Relaxed structures from a DFT study of Ti substituting for Ru at the coincidence interface of RuAl(110) with N-terminated TiN(111)

They can include metastable forms and reference structures, such as a clean host or a free molecule. Learned potentials proposed many of the starting structures, and made any amorphous part.

A periodic cell (Al78N84Ru77Ti64), relaxed in r2SCAN with the first 68 atoms held:
303
Lattice="-2.9827 8.4365 0 -17.8964 -4.2182 0 0.0428 -0.6317 20.9972" pbc="T T T"
Ti -6.276 -0.769 17.341
Ti -1.321 0.802 17.264
Ti -15.205 1.019 17.34
Ti -4.257 1.421 17.283
Ti -18.213 1.636 17.342
Ti -11.225 5.445 17.327
Ti -3.301 6.458 17.33
Ti -16.229 -4.036 17.393
Ti -11.24 -2.417 17.398
Ti -17.233 -1.185 17.447
Ti -9.238 -0.168 17.371
Ti -12.188 0.432 17.402
Ti -7.21 2.055 17.411
Ti -16.2 3.789 17.416
Ti -5.223 4.242 17.444
Ti -8.235 4.855 17.353
Ti -6.272 7.06 17.384
Ti -14.247 -1.791 17.511
Ti -10.185 2.658 17.452
Ti -13.209 3.204 17.458
Ti -2.273 3.633 17.485
N -17.883 -4.485 18.329
N -19.894 1.172 18.316
N -3.921 3.05 18.325
N -17.866 3.3 18.32
N -6.909 3.782 18.322
N -18.877 -1.853 18.401
N -2.942 0.342 18.428
N -14.887 2.618 18.404
N -9.933 4.431 18.433
N -4.916 5.973 18.383
N -15.898 -2.361 18.492
N -10.828 -0.698 18.526
N -16.986 0.495 18.493
N -5.899 0.877 18.505
N -8.864 1.602 18.53
N -11.845 2.06 18.506
N -12.892 4.904 18.521
N -12.853 -2.908 18.565
N -7.933 -1.406 18.616
N -13.88 -0.031 18.613
N -7.905 6.545 18.618
Ru -12.301 -0.96 19.931
Ru -15.267 -0.964 19.99
Ru -9.402 -0.799 20.03
Ru -6.415 -0.804 19.986
Al -1.974 1.276 20.005
Ru -18.279 -0.886 20.083
Ru -3.489 -0.833 20.1
Al -13.861 1.266 20.127
Ru -9.4 3.31 20.069
Ru -12.399 3.364 20.076
Al -10.833 5.459 20.068
Al -16.813 -3.007 20.161
Al -10.811 -3.02 20.215
Al -19.839 1.221 20.199
Al -16.813 1.253 20.227
Al -10.934 1.277 20.153
Al -7.927 1.266 20.227
Al -4.974 1.277 20.187
Ru -18.278 3.332 20.22
Ru -3.528 3.348 20.229
Ru -15.349 3.351 20.187
Ru -6.46 3.392 20.171
Al -7.901 5.463 20.235
Al -4.966 5.511 20.235
Ru -3.383 7.598 20.181
Al -13.825 -3.034 20.267
Ru -18.408 -2.355 1.168
Ru -15.41 -2.36 1.218
Ru -12.381 -2.335 1.227
Al -16.874 -0.253 1.248
Al -13.908 -0.259 1.242
Ru -15.363 1.834 1.179
Ru -12.41 1.834 1.155
Ru -9.444 1.837 1.206
Ru -18.372 1.864 1.209
Ru -6.456 1.867 1.218
Ru -3.453 1.896 1.181
Al -13.862 3.973 1.242
Al -10.915 3.968 1.204
Ru -12.382 6.114 1.182
Ru -9.457 6.099 1.153
Ru -3.476 6.083 1.214
Al -10.926 -0.244 1.259
Al -7.909 -0.238 1.272
Al -4.959 -0.227 1.274
Al -2.022 -0.237 1.263
Al -19.899 3.97 1.31
Al -16.864 3.972 1.319
Al -7.971 3.975 1.275
Al -4.985 3.988 1.349
Al -1.933 3.985 1.27
Ru -6.473 6.098 1.251
Al -16.91 -2.354 3.33
Al -13.897 -2.358 3.34
Al -10.892 -2.355 3.33
Ru -15.396 -0.249 3.337
Ru -12.407 -0.247 3.336
Ru -6.442 -0.24 3.347
Al -16.879 1.867 3.326
Al -13.896 1.86 3.313
Al -10.927 1.86 3.32
Al -7.927 1.867 3.337
Al -4.941 1.874 3.336
Al -1.981 1.871 3.33
Ru -15.37 3.972 3.347
Ru -12.398 3.968 3.313
Ru -9.441 3.972 3.327
Al -10.909 6.082 3.322
Al -7.963 6.085 3.33
Ru -18.378 -0.241 3.356
Ru -9.418 -0.245 3.352
Ru -3.466 -0.236 3.361
Al -19.873 1.872 3.354
Ru -18.379 3.977 3.374
Ru -6.457 3.976 3.38
Ru -3.451 3.974 3.377
Al -4.947 6.085 3.359
Ru -3.481 8.201 3.364
Ru -15.391 -2.362 5.435
Ru -12.384 -2.357 5.437
Ru -9.416 -2.357 5.437
Al -13.896 -0.251 5.445
Al -10.912 -0.24 5.444
Ru -15.39 1.868 5.439
Ru -12.416 1.869 5.419
Ru -9.41 1.872 5.416
Ru -9.431 6.083 5.445
Ru -6.454 6.091 5.442
Ru -18.396 -2.344 5.454
Al -16.884 -0.246 5.469
Al -7.908 -0.237 5.462
Al -4.968 -0.238 5.463
Al -1.981 -0.24 5.481
Ru -18.368 1.869 5.467
Ru -6.426 1.874 5.463
Ru -3.471 1.876 5.475
Al -19.877 3.977 5.475
Al -16.852 3.977 5.468
Al -13.885 3.973 5.463
Al -10.931 3.971 5.451
Al -7.94 3.979 5.458
Al -4.937 3.989 5.487
Al -1.982 3.985 5.497
Ru -3.458 6.087 5.493
Al -10.886 1.857 7.445
Al -16.889 -2.356 7.491
Al -10.865 -2.354 7.534
Al -13.859 -2.348 7.494
Ru -9.398 -0.251 7.544
Al -13.926 1.862 7.516
Al -7.904 1.871 7.516
Al -10.912 6.076 7.524
Al -7.964 6.081 7.526
Ru -6.422 -0.251 7.637
Ru -3.508 -0.254 7.588
Ru -0.496 -0.291 7.646
Ru -18.394 -0.224 7.612
Ru -15.378 -0.24 7.575
Ru -12.389 -0.239 7.572
Al -19.816 1.881 7.588
Al -16.879 1.864 7.553
Al -4.961 1.889 7.589
Al -2.017 1.876 7.554
Ru -18.336 3.968 7.583
Ru -15.354 3.982 7.623
Ru -12.415 3.954 7.608
Ru -9.424 3.98 7.572
Ru -6.433 4.002 7.59
Al -4.981 6.101 7.551
Ru -3.467 4.06 7.733
Al -16.885 -0.293 9.536
Al -19.784 4.096 9.539
Ru -18.381 -2.378 9.601
Ru -12.434 -2.374 9.622
Ru -15.414 -2.318 9.6
Al -10.866 -0.29 9.553
Al -7.941 -0.256 9.556
Al -13.867 -0.209 9.585
Al -2.124 -0.157 9.553
Ru -9.377 1.819 9.623
Ru -12.303 1.87 9.561
Al -10.861 3.938 9.605
Al -7.925 3.939 9.561
Al -16.89 4.009 9.648
Ru -9.365 -2.389 9.695
Al -5.016 -0.245 9.719
Ru -15.393 1.899 9.689
Ru -6.449 1.887 9.723
Ru -3.463 1.861 9.724
Al -4.978 3.909 9.686
Al -1.913 3.89 9.685
Al -13.847 3.949 9.778
Ru -9.422 6.02 9.809
Ru -6.465 6.016 9.762
Ru -18.304 1.879 9.89
Ti -3.397 6.251 10.093
N -2.012 5.247 11.149
N -7.939 -1.34 11.174
N -4.945 5.851 11.23
N -7.916 6.612 11.193
N -2.983 8.034 11.163
N -2.963 0.305 11.279
N -16.833 0.53 11.255
N -4.001 3.141 11.313
N -17.841 3.368 11.327
N -6.97 3.601 11.25
N -9.941 4.332 11.289
N -18.863 -1.632 11.38
N -10.937 -0.767 11.404
N -5.918 0.771 11.365
N -14.865 2.847 11.399
N -12.901 4.867 11.366
N -12.876 -2.963 11.466
N -15.887 -2.318 11.488
N -13.865 -0.184 11.473
N -8.934 1.424 11.473
N -11.924 2.159 11.47
Ti -10.622 0.967 12.344
Ti -13.577 1.577 12.301
Ti -2.636 1.996 12.337
Ti -16.511 2.185 12.334
Ti -5.661 2.541 12.346
Ti -14.523 -3.399 12.406
Ti -17.558 -2.852 12.367
Ti -9.575 -1.852 12.413
Ti -15.547 -0.646 12.437
Ti -18.55 -0.017 12.448
Ti -7.614 0.348 12.442
Ti -19.473 2.774 12.355
Ti -8.626 3.155 12.379
Ti -6.58 5.394 12.399
Ti -4.637 7.619 12.4
Ti -12.548 -1.243 12.465
Ti -4.629 -0.243 12.473
Ti -11.584 3.786 12.511
Ti -14.52 4.41 12.531
Ti -3.658 4.726 12.493
Ti -9.565 5.972 12.46
N -1.316 0.836 13.633
N -18.186 1.655 13.639
N -5.292 4.226 13.646
N -3.293 6.45 13.629
N -6.28 7.029 13.642
N -16.23 -4.01 13.673
N -11.222 -2.373 13.747
N -14.223 -1.795 13.735
N -17.209 -1.174 13.683
N -6.281 -0.796 13.685
N -9.254 -0.189 13.714
N -12.228 0.43 13.736
N -15.213 1.051 13.684
N -4.292 1.437 13.662
N -7.265 2.021 13.679
N -10.238 2.627 13.712
N -13.215 3.228 13.741
N -2.296 3.648 13.655
N -16.204 3.843 13.735
N -8.256 4.833 13.65
N -11.229 5.464 13.692
Ti -17.87 -4.55 14.828
Ti -2.956 0.256 14.823
Ti -15.888 -2.311 14.927
Ti -18.885 -1.711 14.854
Ti -7.904 -1.325 14.908
Ti -10.864 -0.722 14.926
Ti -13.889 -0.128 14.931
Ti -16.876 0.51 14.889
Ti -5.954 0.876 14.892
Ti -19.863 1.11 14.881
Ti -8.92 1.5 14.925
Ti -11.905 2.095 14.935
Ti -14.864 2.698 14.927
Ti -3.942 3.097 14.873
Ti -17.869 3.295 14.859
Ti -6.928 3.715 14.859
Ti -9.907 4.325 14.912
Ti -4.978 5.928 14.874
Ti -7.936 6.528 14.882
Ti -12.895 -2.899 14.98
Ti -12.877 4.946 14.953
N -1.645 -0.852 16.049
N -14.536 -3.429 16.126
N -17.539 -2.853 16.057
N -4.618 -0.259 16.101
N -18.54 -0.063 16.098
N -7.593 0.371 16.145
N -13.55 1.548 16.147
N -2.63 1.971 16.056
N -16.542 2.164 16.105
N -5.61 2.578 16.083
N -19.531 2.794 16.057
N -8.583 3.186 16.113
N -11.559 3.762 16.139
N -3.622 4.773 16.066
N -6.594 5.396 16.08
N -9.563 6.001 16.108
N -9.57 -1.829 16.155
N -12.559 -1.246 16.188
N -15.553 -0.674 16.16
N -10.567 0.977 16.159
N -14.533 4.364 16.154

A periodic cell (Al78N84Ru77Ti64), relaxed in r2SCAN with the first 68 atoms held:
303
Lattice="-2.9827 8.4365 0 -17.8964 -4.2182 0 0.0428 -0.6317 20.9972" pbc="T T T"
Ti -6.276 -0.769 17.341
Ti -1.321 0.802 17.264
Ti -15.205 1.019 17.34
Ti -4.257 1.421 17.283
Ti -18.213 1.636 17.342
Ti -11.225 5.445 17.327
Ti -3.301 6.458 17.33
Ti -16.229 -4.036 17.393
Ti -11.24 -2.417 17.398
Ti -17.233 -1.185 17.447
Ti -9.238 -0.168 17.371
Ti -12.188 0.432 17.402
Ti -7.21 2.055 17.411
Ti -16.2 3.789 17.416
Ti -5.223 4.242 17.444
Ti -8.235 4.855 17.353
Ti -6.272 7.06 17.384
Ti -14.247 -1.791 17.511
Ti -10.185 2.658 17.452
Ti -13.209 3.204 17.458
Ti -2.273 3.633 17.485
N -17.883 -4.485 18.329
N -19.894 1.172 18.316
N -3.921 3.05 18.325
N -17.866 3.3 18.32
N -6.909 3.782 18.322
N -18.877 -1.853 18.401
N -2.942 0.342 18.428
N -14.887 2.618 18.404
N -9.933 4.431 18.433
N -4.916 5.973 18.383
N -15.898 -2.361 18.492
N -10.828 -0.698 18.526
N -16.986 0.495 18.493
N -5.899 0.877 18.505
N -8.864 1.602 18.53
N -11.845 2.06 18.506
N -12.892 4.904 18.521
N -12.853 -2.908 18.565
N -7.933 -1.406 18.616
N -13.88 -0.031 18.613
N -7.905 6.545 18.618
Ru -12.301 -0.96 19.931
Ru -15.267 -0.964 19.99
Ru -9.402 -0.799 20.03
Ru -6.415 -0.804 19.986
Al -1.974 1.276 20.005
Ru -18.279 -0.886 20.083
Ru -3.489 -0.833 20.1
Al -13.861 1.266 20.127
Ru -9.4 3.31 20.069
Ru -12.399 3.364 20.076
Al -10.833 5.459 20.068
Al -16.813 -3.007 20.161
Al -10.811 -3.02 20.215
Al -19.839 1.221 20.199
Al -16.813 1.253 20.227
Al -10.934 1.277 20.153
Al -7.927 1.266 20.227
Al -4.974 1.277 20.187
Ru -18.278 3.332 20.22
Ru -3.528 3.348 20.229
Ru -15.349 3.351 20.187
Ru -6.46 3.392 20.171
Al -7.901 5.463 20.235
Al -4.966 5.511 20.235
Ru -3.383 7.598 20.181
Al -13.825 -3.034 20.267
Ru -18.408 -2.362 1.168
Ru -15.408 -2.365 1.219
Ru -12.379 -2.341 1.228
Al -16.872 -0.259 1.249
Al -13.907 -0.265 1.246
Ru -15.364 1.827 1.182
Ru -12.41 1.829 1.155
Ru -9.444 1.831 1.206
Ru -18.368 1.861 1.208
Ru -6.454 1.862 1.218
Ru -3.451 1.891 1.181
Al -13.863 3.966 1.245
Al -10.915 3.962 1.204
Ru -12.381 6.107 1.183
Ru -9.458 6.094 1.153
Ru -6.475 6.091 1.246
Ru -3.474 6.08 1.215
Al -10.926 -0.249 1.259
Al -7.908 -0.243 1.274
Al -4.96 -0.233 1.271
Al -2.022 -0.243 1.262
Al -19.895 3.966 1.311
Al -16.859 3.966 1.32
Al -7.973 3.969 1.274
Al -4.981 3.983 1.348
Al -1.929 3.981 1.268
Al -16.905 -2.367 3.329
Al -13.892 -2.368 3.342
Al -10.892 -2.368 3.333
Ru -15.396 -0.26 3.339
Ru -12.402 -0.258 3.337
Ru -6.438 -0.249 3.348
Al -13.893 1.847 3.312
Al -16.881 1.853 3.336
Al -10.924 1.851 3.321
Al -7.927 1.856 3.337
Al -4.936 1.865 3.338
Al -1.978 1.859 3.333
Ru -12.396 3.957 3.316
Ru -9.44 3.963 3.327
Al -10.908 6.074 3.323
Al -7.96 6.074 3.329
Al -4.954 6.074 3.344
Ru -18.373 -0.257 3.357
Ru -9.417 -0.256 3.352
Ru -3.468 -0.245 3.357
Al -19.855 1.862 3.351
Ru -18.37 3.968 3.373
Ru -15.37 3.958 3.354
Ru -6.457 3.963 3.375
Ru -3.444 3.966 3.375
Ru -3.478 8.187 3.362
Ru -15.388 -2.38 5.436
Ru -12.382 -2.38 5.441
Ru -9.411 -2.373 5.437
Al -13.886 -0.272 5.443
Al -10.909 -0.258 5.446
Ru -15.381 1.846 5.441
Ru -12.411 1.852 5.42
Ru -9.406 1.857 5.417
Ru -9.427 6.07 5.443
Ru -6.449 6.075 5.44
Ru -18.385 -2.367 5.454
Al -16.888 -0.265 5.48
Al -7.904 -0.253 5.46
Al -4.958 -0.253 5.468
Al -1.99 -0.253 5.468
Ru -18.364 1.844 5.491
Ru -6.424 1.86 5.464
Ru -3.466 1.861 5.481
Al -19.861 3.954 5.469
Al -16.854 3.952 5.484
Al -13.88 3.954 5.468
Al -10.925 3.956 5.455
Al -7.938 3.965 5.456
Al -4.938 3.968 5.476
Al -1.964 3.963 5.498
Ru -3.459 6.068 5.455
Al -10.878 1.839 7.446
Al -16.888 -2.385 7.497
Al -13.853 -2.385 7.501
Al -10.858 -2.377 7.534
Ru -9.39 -0.269 7.541
Al -13.923 1.832 7.524
Al -7.895 1.855 7.517
Al -10.905 6.055 7.523
Al -7.962 6.064 7.521
Al -4.942 6.07 7.536
Ru -15.367 -0.276 7.56
Ru -12.381 -0.26 7.576
Ru -6.416 -0.27 7.637
Ru -3.496 -0.291 7.608
Ru -0.499 -0.284 7.567
Al -16.838 1.84 7.556
Al -2.005 1.843 7.556
Al -19.88 1.855 7.563
Al -4.957 1.86 7.587
Ru -18.347 3.909 7.642
Ru -15.345 3.95 7.631
Ru -12.406 3.931 7.611
Ru -9.412 3.961 7.577
Ru -6.425 3.994 7.589
Ru -18.395 -0.209 7.701
Ru -3.456 3.986 7.652
Al -16.807 -0.406 9.533
Al -19.92 4.025 9.534
Ru -18.384 -2.409 9.618
Ru -15.418 -2.395 9.603
Ru -12.415 -2.391 9.633
Al -13.87 -0.29 9.574
Al -10.853 -0.307 9.552
Al -7.931 -0.267 9.555
Al -2.045 -0.232 9.567
Ru -12.293 1.849 9.558
Ru -9.366 1.803 9.619
Al -10.853 3.915 9.61
Al -7.903 3.931 9.567
Al -4.905 3.921 9.644
Al -16.845 4.003 9.647
Ru -9.356 -2.408 9.689
Al -5.013 -0.274 9.72
Ru -15.381 1.832 9.742
Ru -3.451 1.804 9.72
Ru -6.434 1.883 9.72
Al -2.025 3.844 9.71
Al -13.838 3.922 9.783
Ru -9.423 5.999 9.808
Ru -6.428 6 9.767
Ru -3.526 6.166 9.87
Ti -18.268 1.765 10.097
N -19.821 1.058 11.127
N -7.938 -1.34 11.176
N -0.011 -0.309 11.229
N -16.883 0.586 11.17
N -17.883 3.328 11.249
N -7.91 6.61 11.178
N -2.95 0.296 11.273
N -3.986 3.147 11.283
N -6.976 3.6 11.267
N -9.942 4.329 11.294
N -5.017 5.891 11.283
N -18.875 -1.607 11.381
N -10.945 -0.77 11.405
N -5.912 0.775 11.363
N -14.855 2.841 11.401
N -12.897 4.867 11.366
N -12.898 -2.977 11.464
N -15.894 -2.306 11.487
N -13.865 -0.156 11.459
N -8.937 1.425 11.476
N -11.929 2.164 11.466
Ti -10.628 0.965 12.338
Ti -13.563 1.58 12.343
Ti -2.644 1.997 12.344
Ti -5.65 2.55 12.341
Ti -14.554 -3.437 12.411
Ti -17.563 -2.78 12.377
Ti -9.575 -1.849 12.41
Ti -15.565 -0.6 12.393
Ti -7.611 0.352 12.439
Ti -16.493 2.204 12.415
Ti -19.551 2.831 12.438
Ti -8.631 3.15 12.386
Ti -3.617 4.798 12.374
Ti -6.599 5.365 12.432
Ti -4.613 7.627 12.38
Ti -12.565 -1.251 12.454
Ti -4.623 -0.242 12.466
Ti -18.555 -0.041 12.507
Ti -11.583 3.788 12.514
Ti -14.52 4.415 12.516
Ti -9.567 5.975 12.456
N -1.323 0.846 13.64
N -2.31 3.664 13.649
N -5.281 4.23 13.635
N -3.307 6.454 13.621
N -6.279 7.036 13.639
N -16.226 -3.986 13.681
N -11.229 -2.372 13.741
N -14.226 -1.778 13.732
N -17.21 -1.159 13.68
N -6.279 -0.795 13.684
N -9.255 -0.188 13.712
N -12.231 0.432 13.731
N -15.215 1.045 13.685
N -4.289 1.442 13.653
N -18.197 1.668 13.655
N -7.261 2.023 13.678
N -10.242 2.626 13.714
N -13.216 3.235 13.744
N -16.211 3.853 13.736
N -8.254 4.834 13.651
N -11.23 5.468 13.692
Ti -17.869 -4.542 14.813
Ti -2.977 0.261 14.845
Ti -4.962 5.936 14.848
Ti -15.9 -2.309 14.906
Ti -18.886 -1.706 14.874
Ti -7.907 -1.323 14.906
Ti -10.875 -0.719 14.924
Ti -13.896 -0.114 14.92
Ti -16.881 0.507 14.897
Ti -5.95 0.88 14.885
Ti -19.862 1.118 14.878
Ti -8.919 1.495 14.924
Ti -11.901 2.097 14.943
Ti -14.875 2.705 14.92
Ti -3.945 3.112 14.855
Ti -17.86 3.301 14.886
Ti -6.94 3.706 14.877
Ti -9.895 4.331 14.906
Ti -7.939 6.526 14.891
Ti -12.892 -2.91 14.971
Ti -12.881 4.946 14.95
N -14.539 -3.427 16.123
N -17.541 -2.841 16.065
N -1.649 -0.85 16.05
N -4.618 -0.258 16.104
N -18.542 -0.059 16.105
N -7.594 0.371 16.145
N -13.551 1.546 16.147
N -2.636 1.978 16.052
N -16.543 2.168 16.11
N -5.606 2.582 16.079
N -19.534 2.798 16.058
N -8.582 3.184 16.116
N -11.561 3.766 16.139
N -3.621 4.777 16.059
N -6.591 5.397 16.075
N -9.569 6.001 16.112
N -9.57 -1.828 16.152
N -12.564 -1.247 16.18
N -15.552 -0.672 16.158
N -10.567 0.978 16.159
N -14.532 4.369 16.156

A periodic cell (Al78N84Ru77Ti64), relaxed in r2SCAN with the first 68 atoms held:
303
Lattice="-2.9827 8.4365 0 -17.8964 -4.2182 0 0.0428 -0.6317 20.9972" pbc="T T T"
Ti -6.276 -0.769 17.341
Ti -1.321 0.802 17.264
Ti -15.205 1.019 17.34
Ti -4.257 1.421 17.283
Ti -18.213 1.636 17.342
Ti -11.225 5.445 17.327
Ti -3.301 6.458 17.33
Ti -16.229 -4.036 17.393
Ti -11.24 -2.417 17.398
Ti -17.233 -1.185 17.447
Ti -9.238 -0.168 17.371
Ti -12.188 0.432 17.402
Ti -7.21 2.055 17.411
Ti -16.2 3.789 17.416
Ti -5.223 4.242 17.444
Ti -8.235 4.855 17.353
Ti -6.272 7.06 17.384
Ti -14.247 -1.791 17.511
Ti -10.185 2.658 17.452
Ti -13.209 3.204 17.458
Ti -2.273 3.633 17.485
N -17.883 -4.485 18.329
N -19.894 1.172 18.316
N -3.921 3.05 18.325
N -17.866 3.3 18.32
N -6.909 3.782 18.322
N -18.877 -1.853 18.401
N -2.942 0.342 18.428
N -14.887 2.618 18.404
N -9.933 4.431 18.433
N -4.916 5.973 18.383
N -15.898 -2.361 18.492
N -10.828 -0.698 18.526
N -16.986 0.495 18.493
N -5.899 0.877 18.505
N -8.864 1.602 18.53
N -11.845 2.06 18.506
N -12.892 4.904 18.521
N -12.853 -2.908 18.565
N -7.933 -1.406 18.616
N -13.88 -0.031 18.613
N -7.905 6.545 18.618
Ru -12.301 -0.96 19.931
Ru -15.267 -0.964 19.99
Ru -9.402 -0.799 20.03
Ru -6.415 -0.804 19.986
Al -1.974 1.276 20.005
Ru -18.279 -0.886 20.083
Ru -3.489 -0.833 20.1
Al -13.861 1.266 20.127
Ru -9.4 3.31 20.069
Ru -12.399 3.364 20.076
Al -10.833 5.459 20.068
Al -16.813 -3.007 20.161
Al -10.811 -3.02 20.215
Al -19.839 1.221 20.199
Al -16.813 1.253 20.227
Al -10.934 1.277 20.153
Al -7.927 1.266 20.227
Al -4.974 1.277 20.187
Ru -18.278 3.332 20.22
Ru -3.528 3.348 20.229
Ru -15.349 3.351 20.187
Ru -6.46 3.392 20.171
Al -7.901 5.463 20.235
Al -4.966 5.511 20.235
Ru -3.383 7.598 20.181
Al -13.825 -3.034 20.267
Ru -18.415 -2.334 1.165
Ru -15.412 -2.336 1.214
Ru -12.379 -2.311 1.223
Al -16.876 -0.233 1.244
Al -13.905 -0.237 1.24
Ru -18.373 1.886 1.204
Ru -15.363 1.856 1.178
Ru -12.409 1.858 1.157
Ru -9.444 1.86 1.208
Ru -6.458 1.889 1.222
Ru -3.458 1.921 1.183
Al -13.861 3.996 1.241
Al -10.912 3.992 1.206
Ru -12.381 6.138 1.181
Ru -9.455 6.123 1.158
Ru -3.482 6.101 1.216
Al -10.926 -0.22 1.259
Al -7.907 -0.215 1.281
Al -4.961 -0.205 1.277
Al -2.029 -0.217 1.263
Al -19.907 3.993 1.306
Al -16.863 3.996 1.313
Al -7.973 3.997 1.279
Al -1.94 4.009 1.275
Ru -6.478 6.118 1.251
Al -4.991 4.012 1.355
Al -16.917 -2.308 3.32
Al -13.892 -2.311 3.326
Al -10.893 -2.31 3.33
Ru -15.399 -0.202 3.329
Ru -12.407 -0.2 3.335
Al -19.874 1.92 3.339
Al -16.882 1.913 3.319
Al -13.897 1.905 3.312
Al -10.92 1.908 3.322
Al -7.93 1.913 3.346
Al -4.951 1.923 3.346
Al -1.993 1.919 3.33
Ru -15.372 4.018 3.34
Ru -12.398 4.015 3.312
Ru -9.436 4.023 3.339
Al -10.912 6.13 3.324
Ru -18.382 -0.193 3.352
Ru -9.422 -0.2 3.353
Ru -6.439 -0.192 3.361
Ru -3.478 -0.182 3.366
Ru -0.509 -0.189 3.361
Ru -18.379 4.028 3.361
Ru -6.465 4.021 3.391
Ru -3.464 4.028 3.385
Al -7.952 6.133 3.353
Al -4.976 6.134 3.366
Ru -18.405 -2.271 5.438
Ru -15.383 -2.281 5.413
Ru -12.393 -2.287 5.434
Ru -9.424 -2.29 5.442
Al -13.903 -0.172 5.442
Al -10.91 -0.169 5.447
Ru -15.4 1.938 5.428
Ru -12.414 1.938 5.411
Ru -9.408 1.945 5.429
Al -19.866 4.06 5.449
Al -16.889 -0.17 5.458
Al -7.924 -0.165 5.463
Al -4.96 -0.166 5.498
Al -2.006 -0.16 5.478
Ru -18.375 1.946 5.452
Ru -6.435 1.949 5.49
Ru -3.49 1.955 5.488
Al -13.896 4.041 5.453
Al -10.931 4.042 5.451
Al -16.86 4.051 5.459
Al -7.93 4.058 5.492
Al -4.967 4.068 5.514
Al -1.987 4.061 5.493
Ru -9.441 6.157 5.45
Ru -6.457 6.166 5.5
Ru -3.463 6.167 5.46
Al -13.867 -2.255 7.498
Al -10.883 -2.267 7.536
Al -16.875 -2.242 7.451
Al -13.92 1.949 7.486
Al -10.894 1.945 7.452
Al -16.901 1.974 7.54
Al -7.912 1.984 7.55
Al -2.021 1.972 7.539
Al -10.938 6.162 7.536
Al -8.024 6.173 7.544
Ru -12.401 -0.155 7.556
Ru -9.407 -0.165 7.558
Ru -6.456 -0.153 7.637
Ru -18.393 -0.115 7.599
Ru -15.391 -0.141 7.579
Ru -0.476 -0.135 7.553
Al -19.869 1.982 7.56
Al -4.979 1.989 7.614
Ru -12.43 4.044 7.593
Ru -18.347 4.083 7.571
Ru -15.373 4.067 7.61
Ru -9.432 4.067 7.579
Al -4.885 6.205 7.552
Ru -3.495 -0.23 7.728
Ru -3.484 4.109 7.676
Ru -6.435 4.19 7.759
Al -16.896 -4.269 9.533
Al -10.897 -0.19 9.532
Ru -12.436 -2.286 9.627
Ru -18.362 -2.175 9.584
Ru -15.46 -2.228 9.576
Al -16.882 -0.076 9.578
Al -13.879 -0.146 9.581
Al -7.964 -0.147 9.591
Al -1.861 0.022 9.563
Ru -12.321 1.944 9.562
Ru -15.356 2.02 9.644
Al -10.908 4.023 9.579
Al -8.022 4.015 9.63
Al -1.973 4.073 9.623
Ru -9.387 -2.279 9.746
Al -5.132 -0.015 9.676
Ru -9.409 1.902 9.654
Ru -3.425 1.932 9.707
Al -16.902 4.11 9.666
Al -13.842 4.055 9.746
Ru -6.47 2.044 9.755
Ru -18.437 2.073 9.754
Al -4.862 4.056 9.768
Ru -9.486 6.087 9.822
Ti -6.447 6.324 9.91
Ru -3.421 6.328 9.896
N -5.046 5.696 11.142
N -7.939 -1.315 11.182
N -2.975 0.199 11.186
N -19.82 1.005 11.195
N -7.916 6.491 11.22
N -2.978 8.076 11.244
N -10.929 -0.807 11.349
N -5.917 0.757 11.345
N -3.97 3.117 11.325
N -17.829 3.347 11.317
N -7.002 3.625 11.277
N -9.942 4.326 11.258
N -12.873 -3.004 11.449
N -18.847 -1.702 11.421
N -16.796 0.413 11.405
N -14.871 2.802 11.417
N -12.908 4.857 11.359
N -15.862 -2.353 11.484
N -13.86 -0.195 11.47
N -8.929 1.383 11.47
N -11.927 2.121 11.477
Ti -10.628 0.937 12.348
Ti -13.577 1.553 12.324
Ti -16.518 2.144 12.331
Ti -5.652 2.511 12.346
Ti -19.487 2.732 12.267
Ti -4.597 7.554 12.345
Ti -14.512 -3.443 12.429
Ti -17.518 -2.848 12.371
Ti -9.572 -1.876 12.434
Ti -12.542 -1.276 12.445
Ti -4.592 -0.267 12.44
Ti -2.62 1.963 12.352
Ti -8.646 3.122 12.386
Ti -3.645 4.737 12.418
Ti -15.519 -0.676 12.456
Ti -18.506 -0.082 12.472
Ti -7.614 0.324 12.47
Ti -11.597 3.764 12.493
Ti -14.531 4.375 12.548
Ti -6.63 5.302 12.49
Ti -9.561 5.964 12.468
N -1.319 0.78 13.622
N -4.292 1.41 13.641
N -18.196 1.636 13.639
N -2.295 3.616 13.65
N -5.273 4.198 13.646
N -3.285 6.426 13.597
N -6.272 7.008 13.624
N -16.218 -4.043 13.68
N -11.222 -2.389 13.741
N -14.203 -1.821 13.749
N -17.199 -1.218 13.704
N -6.27 -0.812 13.683
N -9.255 -0.205 13.717
N -12.221 0.405 13.734
N -15.199 1.023 13.709
N -7.263 2.008 13.678
N -10.244 2.61 13.708
N -13.21 3.212 13.741
N -16.202 3.818 13.738
N -8.263 4.807 13.668
N -11.235 5.443 13.691
Ti -17.867 -4.57 14.804
Ti -2.972 0.232 14.83
Ti -15.885 -2.321 14.94
Ti -18.881 -1.736 14.872
Ti -7.913 -1.337 14.915
Ti -10.864 -0.736 14.926
Ti -13.862 -0.149 14.936
Ti -16.862 0.473 14.904
Ti -5.951 0.859 14.885
Ti -19.868 1.09 14.861
Ti -8.917 1.48 14.929
Ti -11.9 2.087 14.93
Ti -14.864 2.685 14.931
Ti -3.945 3.082 14.859
Ti -17.851 3.271 14.871
Ti -6.927 3.69 14.878
Ti -9.894 4.321 14.893
Ti -4.98 5.914 14.868
Ti -7.938 6.52 14.889
Ti -12.888 -2.916 14.983
Ti -12.874 4.928 14.952
N -1.643 -0.863 16.044
N -19.53 2.777 16.05
N -14.532 -3.447 16.128
N -17.534 -2.866 16.061
N -4.615 -0.268 16.103
N -18.538 -0.078 16.099
N -7.593 0.363 16.146
N -13.546 1.537 16.148
N -2.632 1.959 16.051
N -16.54 2.152 16.108
N -5.608 2.566 16.084
N -8.586 3.176 16.118
N -11.558 3.756 16.138
N -3.62 4.763 16.055
N -6.594 5.386 16.082
N -9.567 5.993 16.111
N -9.568 -1.837 16.156
N -12.554 -1.255 16.191
N -15.543 -0.685 16.169
N -10.567 0.969 16.159
N -14.526 4.353 16.159
